Computed values

cubic CoTi [#221], at the lattice parameters of CoFe by WC => net moment 0.00 μB/atom
stannite-type CFTSe by DFT-LDA => net moment 0.44 μB/atom
CoO [I-4m2], +3.6% shear strain between [110] and [001] by DFT (PBE) => net moment 0.00 μB/atom
tetragonal BiFeO2S [#99] by HSEsol (remark: not the ground state) => net moment 1.00 μB/atom
monoclinic TiVO4 [#11], -3% [010] uniaxial strain by PBE+U => net moment 0.17 μB/atom
tetragonal Sr2RuZrO6 [#123], P = 8 GPa by DFT (PBE) => net moment 0.19 μB/atom
orthorhombic MnFe2Co2 [#69], ε_biax = -3% in the (001) plane, all other strains zero by DFT (PBEsol) => net moment 1.69 μB/atom
SrFeNSe2 [P4/mmm] by DFT (PBE) => net moment 0.26 μB/atom
tetragonal NbVO4 [#109] by r2SCAN meta-GGA => net moment 0.33 μB/atom
antiperovskite Co3SnC, (001) biaxial strain, ε = +1.2% by DFT (PBEsol) => net moment 0.34 μB/atom
cubic CaZn3Mn4O12 [#204] by r2SCAN meta-GGA => net moment 0.60 μB/atom
hexagonal chromium arsenide [#194] by DFT (PBEsol) => net moment 1.22 μB/atom; vs measured: CrAs (zincblende, F-43m): saturation moment per atom 1.5 μB (film, 300 K, epitaxial on GaAs(001), field in plane, SQUID magnetometry)